| Compound | Symmetry | System | Method | Average volume per atom [Å³/atom] |
|---|---|---|---|---|
| Pb₂SSe | #166 | - | PBEsol | 27.0 |
| MoSiSb | I4mm | - | r2SCAN | 17.1 |
| InAlP₂ | #156 | - | PET-MAD-S 1.6+D3(BJ) (machine-learned potential) | 22.7 |
| WPt | #51 | - | HISS | 15.0 |
| LaScRu | #129 | - | r2SCAN | 23.4 |
| Sc₂HfP₂ | #71 | - | r2SCAN | 20.6 |
| MgIn₂SiO₆ | #148 | - | r²SCAN+D3(BJ) | 10.1 |
| Na6B2AsP3 | R3 | - | MACE-MPA-0 (machine-learned potential) | 22.7 |
| Pt3SeS5 | R3 | - | r²SCAN+D3(BJ) | 19.0 |
| Au3PtGa4 | P4/mmm | - | r²SCAN+SOC | 16.5 |
| ScHf₂B₆ | #191 | - | PBEsol | 9.7 |
| LaCu2InO4 | P-3m1 | +1.5% biaxial strain in the (0001) plane | r²SCAN+rVV10 | 16.2 |
| Sr₂TlInCl₂Br₄ | #6 | - | r2SCAN | 34.6 |
| Al₄GeO₈ | #12 | under uniaxial strain of -2% in the [100] direction | MACE-MPA-0 (machine-learned potential) | 10.1 |
| Al2ScSn | P4/mmm | - | LDA | 18.4 |
| Nb₃VAu₄ | #139 | - | PET-OMat-S (machine-learned potential) | 17.3 |